Q: What does r2SCAN meta-GGA give for a Zn atom (bonded to 4 O; 3.87 Å from the defect) (the higher in shift of 2 such) at interstitial H (charge +1; as a hydroxyl; nearest metals Zn at 2.4 Å, Zn at 2.4 Å, Zn at 2.6 Å, Zn at 2.6 Å and In at 2.7 Å) in indium zinc oxide (amorphous, 1 In per 5 Zn) (remark: not checked against measurements; a learned potential made the glass; without the cell's charged background, about 0.2 eV higher per unit of positive charge; with the core hole its sign may differ)?
A: The initial-state chemical shift of the Zn 1s binding energy from its mean in the defect-free film is 0.07 eV and the initial-state Zn 1s core-level binding energy shift relative to the same atom in the defect-free structure is 0.15 eV.

Q: What does r2SCAN meta-GGA give for a Zn atom (bonded to 4 O; 3.54 Å from the defect) at interstitial H (charge +1; as a hydroxyl; nearest metals Ga at 2.4 Å, Zn at 2.5 Å, Zn at 2.6 Å, Zn at 2.8 Å and Ga at 2.9 Å) in gallium zinc oxide (amorphous, 1 Ga per 2 Zn) (remark: not checked against measurements; a learned potential made the glass; includes a lasting rearrangement of the glass; without the cell's charged background, about 0.2 eV higher per unit of positive charge; with the core hole its sign may differ)?
A: The initial-state chemical shift of the Zn 1s binding energy from its mean in the defect-free film is -0.11 eV and the initial-state Zn 1s core-level binding energy shift relative to the same atom in the defect-free structure is 0.07 eV.

Task: estimate the r2SCAN meta-GGA result for a Zn atom (bonded to 4 O; 3.63 Å from the defect) at an O vacancy holding two H (charge +2; as one H on metal and a hydroxyl; the missing O was bonded to 4 In; nearest metals In at 2.2 Å, In at 2.2 Å, In at 2.5 Å, Zn at 3.0 Å and In at 3.1 Å) in amorphous In-Ga-Zn oxide (In:Ga:Zn = 2:1:3) (remark: not checked against measurements; a learned potential made the glass; includes a lasting rearrangement of the glass; without the cell's charged background, about 0.2 eV higher per unit of positive charge; with the core hole its sign may differ).
Answer: initial-state chemical shift of the Zn 1s binding energy from its mean in the defect-free film -0.37 eV and initial-state Zn 1s core-level binding energy shift relative to the same atom in the defect-free structure 0.12 eV

Task: estimate the r2SCAN meta-GGA result for a Zn atom (bonded to 3 O and 1 H; to 4 O without the defect; 1.75 Å from the defect) at an O vacancy holding one H (charge +1; as H on metal; the missing O was bonded to 1 In and 3 Zn; nearest metals Zn at 1.9 Å, Zn at 2.3 Å, Zn at 2.5 Å, In at 2.8 Å and Zn at 3.8 Å) in amorphous oxide with a metal composition of In:Ga:Zn = 2:1:2 (remark: not checked against measurements; a learned potential made the glass; without the cell's charged background, about 0.2 eV higher per unit of positive charge; with the core hole its sign may differ).
Answer: initial-state chemical shift of the Zn 1s binding energy from its mean in the defect-free film 0.97 eV and initial-state Zn 1s core-level binding energy shift relative to the same atom in the defect-free structure 0.45 eV

Q: What does r2SCAN meta-GGA give for a Zn atom (bonded to 5 O; 3.68 Å from the defect) at an O vacancy with one H 2.9 Å away (charge -1; as H on metal; the missing O was bonded to 1 In and 3 Zn; the metals nearest to the vacant site are Zn at 1.5 Å, Zn at 1.6 Å, Zn at 1.9 Å, In at 2.7 Å and In at 2.9 Å) in indium zinc oxide (amorphous, 1 In per 2 Zn) (remark: not checked against measurements; a learned potential made the glass; metals trap two of the electrons, and in HSE06 such forms are almost never as stable as charge +1; without the cell's charged background, about 0.2 eV higher per unit of positive charge; with the core hole its sign may differ)?
A: The initial-state chemical shift of the Zn 1s binding energy from its mean in the defect-free film is -0.16 eV and the initial-state Zn 1s core-level binding energy shift relative to the same atom in the defect-free structure is 0.15 eV.